CaZrO3 (perovskite), (001) thin film at a biaxial misfit strain of 0%, Pnma symmetry; r2SCAN+rVV10 (remark: not checked against measurements); share of O in the valence band edge: 0.96; share of Zr in the conduction band edge: 0.86; share of O in the conduction band edge: 0.08; share of Ca in the conduction band edge: 0.06
gaseous Zn(O2CH)2, name: bis(formato)zinc; ωB97X-D3(BJ); Zn-O distance (center to ligand): 2.037 Å; smallest O-Zn-O angle: 65 degrees; largest O-Zn-O angle: 135 degrees
amorphous gallium-zinc oxide (5:1 Ga:Zn), Ga atom (neighbours O at 1.85, 1.88, 1.89, 1.93 and 2.26 Å; nearest metal Ga at 3.08 Å; 3.48 Å from the defect) at interstitial H (charge +1; as a hydroxyl; nearest metals Ga at 2.3 Å, Ga at 2.4 Å, Zn at 2.4 Å, Ga at 2.7 Å and Ga at 2.8 Å); LAK ΔSCF on r2SCAN geometries (remark: not checked against measurements; a learned potential made the glass; without the cell's charged background, about 0.2 eV higher per unit of positive charge); core-level Ga 2p binding-energy shift (relative to its element's mean in the defect-free film): -0.09 eV
reaction CH3NCCH2* → CH3N* + CH2C* on Ru/Si-terminated CsCl-type RuSi(110); harmonic transition-state theory on rev-vdW-DF2 (remark: this method missed its lab check on barriers); log10 of the forward rate constant in s⁻¹ (200 °C): 4.2; log10 of the forward rate constant in s⁻¹ (300 °C): 5.9; log10 of the forward rate constant in s⁻¹ (400 °C): 7.1; log10 of the backward rate constant in s⁻¹ (300 °C, per site at unit coverages): 1.0; log10 of the reaction probability per collision from the gas (300 °C): 0.0
Si-terminated CoSi2(111) slab with one O atom substituted for Si in its uppermost atomic plane, O displaced from the lattice site after relaxation; RPBE on rescaled rev-vdW-DF2 geometries (remark: the same calculation in rev-vdW-DF2 missed its lab check on pure metals; the thin clean slab is slightly more stable with its upper planes slid); substitution energy (O taken from gaseous H2O minus H2, Si returned to solid Si): 1.64 eV
rutile TiO2 with 1 Ba for Ti and 2 Ta for Ti in 8 formula units, lowest arrangement found, stress-free, space group Cm; LDA (remark: not checked against measurements; the rutile cell is probably only metastable; the rutile cell is partly reconstructed); calculated band gap: 2.88 eV
the reaction cyclo[C(CH2)CHCHCHCH]* → cyclo[C(CH2)CCHCHCH]* + H* on Si-terminated PtSi(011) (axes b < a < c); harmonic transition-state theory on rev-vdW-DF2 (remark: this method missed its lab check on barriers; only an estimate, as no saddle converged); log10 of the forward rate constant in s⁻¹ (200 °C): -1.6; log10 of the forward rate constant in s⁻¹ (300 °C): 1.1; log10 of the forward rate constant in s⁻¹ (400 °C): 3.0; log10 of the backward rate constant in s⁻¹ (300 °C, per site at unit coverages): 3.6; log10 of the reaction probability per collision from the gas (300 °C): 0.0
bare α-Al2O3(0001), recoil ejection of Al from the surface, single trajectory, Al bonded to 6 O atoms of the slab and 1.01 Å lower than the highest atom, given 25.2 eV of kinetic energy along the outward normal, 1.37 nm² supercell, T = 0 K; r2SCAN molecular dynamics; rise of the Al (at 34.21 fs): 3.57 Å; rise of the Al (at 40.36 fs): 4.02 Å; rise of the Al (at 48.51 fs): 4.56 Å; rise of the Al (at 56.12 fs): 5.00 Å; rise of the Al (at 66.42 fs): 5.53 Å; rise of the Al (at 78.17 fs): 6.07 Å
reaction cyclo[CH(SiI2)CHCHCHCH]* → (Cp)* + SiI2* on Si-terminated NbSi2(10-12); RPBE//rev-vdW-DF2 (remark: not checked against measurements; a bond is so stretched that an adsorbate may be little more than its pieces; the surface itself rearranges); reaction energy (each species adsorbed separately): -0.10 eV
pristine Co(0001), surface Co atom (bonded to H and 9 Co; level with the adsorbate-free surface's top heavy atom; one of 4 alike) beside reacted H2S (split into S (on Co) and 2 × H (on Co)), coverage = 1.19/nm2; PBEsol ΔSCF on r2SCAN+rVV10 geometries (remark: its calibration, in a metal, may not carry over; other products may be lower; about the mean of a spin-split line); core-level Co 2p3/2 binding energy (from the Fermi level, calibrated to one measured line): 778.20 eV
pristine (100) surface of TiN, reaction [C4H4N]* + Ru(EtCp)2 → EtCp* + [C4H4N]Ru(EtCp)* (Ru(EtCp)2 = bis(ethylcyclopentadienyl)ruthenium) at a full inhibitor layer of pyrrole (bound by pyrrole → C4H4N* + ½ H2; 3.9 per nm²), 1.78 nm² supercell; optB88-vdW//r2SCAN+rVV10 (remark: not checked against measurements; from a constrained structure, not a true saddle; the constraint may raise the top); transition-state energy (relative to the separated reactants): 1.71 eV; activation barrier (from the adsorbed state): 2.48 eV
amorphous In-Ga-Zn oxide (In:Ga:Zn = 2:1:2), O atom (bonded to 3 In and 1 Zn; 2.54 Å from the defect) at an O vacancy holding two H (charge 0; as two H on metals; the missing O was bonded to 2 In and 2 Zn; nearest metals In at 2.2 Å, In at 2.2 Å, Zn at 2.6 Å, Zn at 3.1 Å and In at 3.7 Å); r²SCAN (remark: such values missed their lab check; a learned potential made the glass); quadrupole coupling C_Q of ¹⁷O: 1.59 MHz; field-gradient asymmetry η: 0.28
amorphous SiO2 with 4.1 OH/nm², reaction C5H9O2* + H* → tBuCOOH at a full inhibitor layer of pivalic acid (bound by tBuCOOH + OH* → C5H9O2* + H2O; 2.8 per nm²), 1.45 nm² supercell; transition-state theory on ωB97M-V//r2SCAN+rVV10 (remark: r2SCAN+rVV10 missed its lab check on layers' densities and losses; an approximate top, which may be no true saddle; an unconfirmed saddle; one patch of a glass that a learned potential made; the loss may only thin the layer; the saddle covers only part of the step; the slab has a lower form; with estimated vibrations); log10 of the net rate per site in s⁻¹, ignoring competing reactions (150 °C): -5.1; log10 of the net rate per site in s⁻¹, ignoring competing reactions (250 °C): -0.6; log10 of the net rate per site in s⁻¹, ignoring competing reactions (350 °C): 2.3; log10 of the net rate per site in s⁻¹, ignoring competing reactions (450 °C): 4.3
excess chlorine atom in a-MoN, ensemble average over cells, no zero-point contribution; r²SCAN (remark: not checked against measurements; a site's energy may be too low, if the glass itself settled; a most stable site has a host atom moved to another place, and a lower one may have been missed; the glass itself settled at a site, which makes this unsure; leaves out a cell with no converged saddle; for H in metallic glasses such barriers are mostly above the measured ones; a learned potential made the glass); activation energy of diffusion: 4.71 eV
monoclinic (P21/c) ZrO2 with Ti on 18.8% of the cation sites, stress-free, one quasi-random Zr26Ti6O64 cell; HSE (remark: not checked against measurements); shortest edge of the pseudocubic cell: 5.096 Å; middle edge of the pseudocubic cell: 5.129 Å; longest edge of the pseudocubic cell: 5.310 Å
wurtzite-structure AlN containing 25 at.% beryllium and 25 at.% titanium relative to total cations, fully relaxed, single Al24Be12Ti12N48 SQS; r2SCAN+rVV10; mean Bader charge of Al: 2.50 e; mean Bader charge of Be: 1.73 e; mean Bader charge of Ti: 2.04 e; mean Bader charge of N: -2.19 e
wurtzite-structure AlN containing 8.33 at.% zinc and 8.33 at.% germanium relative to total cations, cell and ions relaxed to zero stress, one Al40Zn4Ge4N48 SQS cell, single ferroelectric domain; GGA-PBEsol (remark: not checked against measurements); elastic constant C11: 361 GPa; elastic constant C12: 132 GPa; elastic constant C13: 104 GPa; elastic constant C33: 349 GPa; elastic constant C44: 103 GPa
the reaction AlI* → Al* + I* on Al/Ni-terminated NiAl(110) precovered with 10.7 O per nm², 0.94 nm² cell; r2SCAN+rVV10//rev-vdW-DF2 (remark: this method puts whole depositions too far uphill; the surface itself rearranges); reaction energy (each species adsorbed separately): 0.48 eV
HCl* + * → Cl* + H* on Al-terminated θ-CuAl2(001), with * a surface site; RPBE//rev-vdW-DF2 (remark: not checked against measurements); reaction energy (each species adsorbed separately): -1.35 eV
substitutional Ti at a site 1.2 Å below the Rh(110) surface; r2SCAN+rVV10 on rescaled rev-vdW-DF2 geometries (remark: the same calculation in rev-vdW-DF2 missed its lab check on pure metals); substitution energy (Ti taken from solid Ti, Rh returned to solid Rh): -2.85 eV; segregation energy (from the like site 5.2 Å deep, negative if this site is favored): -0.20 eV
aminated monoclinic HfO2(001), with 3.8 bridging NH2 and 3.8 bridging OH per nm², reaction NH2* + BuSH → SBu* + NH3 (BuSH = butanethiol), 1.06 nm² cell, gas at 10 Pa; transition-state theory on r2SCAN+rVV10 (remark: this method missed its lab check on sticking probabilities; the slab has a lower form); log10 of the net rate per site in s⁻¹, ignoring competing reactions (150 °C): 2.9; log10 of the net rate per site in s⁻¹, ignoring competing reactions (250 °C): 2.3; log10 of the net rate per site in s⁻¹, ignoring competing reactions (350 °C): 1.8; log10 of the net rate per site in s⁻¹, ignoring competing reactions (450 °C): 1.5
beta-trisilicon tetranitride, B–vacancy defect pair (BSi–VN), charge +2, Cs symmetry, atom: the defect's B, with 3 N as neighbours; r²SCAN; single-atom (Einstein) wavenumber (stiffest axis, with all other atoms held): 969 cm-1; single-atom (Einstein) wavenumber (middle axis, with all other atoms held): 923 cm-1; single-atom (Einstein) wavenumber (softest axis, with all other atoms held): 608 cm-1
germanium (Ge), interstitial Si (Si_i), q = +2, defect density 1×10²⁰ cm⁻³, RTA at 300 K, without phonon-carrier scattering; PBEsol (partly with r2SCAN force constants) + T-matrix and Boltzmann transport (remark: the same calculation in r2SCAN missed its lab check on dopants that give free carriers; from a small supercell, whose images affect the defect strongly; the host's gap nearly or wholly closes in this functional); phonon frequency (below which 50% of the heat is carried): 0.99 THz; phonon mean free path (below which 50% of the heat is carried): 940 nm
B substituting for Si at the metastable form of the coincidence interface of tetragonal MoSi2(110) with O-terminated α-quartz SiO2(0001), solute coverage 1 atom per 1.59 nm², 9:7 coincidence cell, 19° rotation, SiO2 strained 4.4% and 4%; GGA-PBEsol (remark: not checked against measurements; an idealized interface, with no sites tried inside the SiO2; the partner has distorted; the clean interface may be only metastable; the solute relaxes over 1 Å off that site); segregation energy from a substitutional site in bulk MoSi2 (negative if bound) (most stable site): -1.17 eV